Calculated properties

ferroelectric orthorhombic HfO2, interstitial oxygen paired with interstitial oxygen, charge -1, spin 1/2, about C1 symmetry, nucleus: O with 3 Hf at 2.04 to 2.17 Å, 2.51 Å from the atom with the most spin by r²SCAN on HSE06 geometries (remark: this charge is never the stable one; the electron may be partly the host's own; in a test radical the isotropic part was over 25% off the all-electron value) -> isotropic ¹⁷O hyperfine constant A_iso -8.66 MHz, A_dip(¹⁷O) (A∥ = A_iso + 2A_dip) -6.80 MHz
corundum (Al2O3), substitutional niobium impurity at the aluminum site, charge -1, spin 3/2, about C3 symmetry, nucleus: O with 3 Al at 1.79 to 1.93 Å and 1 Nb at 2.11 Å, 2.11 Å from the atom with the most spin, mean of 3 alike by DD-PBE0 on HSE06 geometries -> isotropic ¹⁷O hyperfine constant A_iso -0.38 MHz, A_dip(¹⁷O) (A∥ = A_iso + 2A_dip) 1.70 MHz, ¹⁷O CQ 2.20 MHz, Voronoi atomic spin population ρ 0.116 electrons